Simulation summary

| Crystal | Symmetry | Functional | Remark | Surface formation energy [J m⁻²] |
|---|---|---|---|---|
| K₂AgMg₄Ga₄NOF₂₄(001) surface | Pm, #6 | r2SCAN | perhaps lowered by a distortion | 0.60 |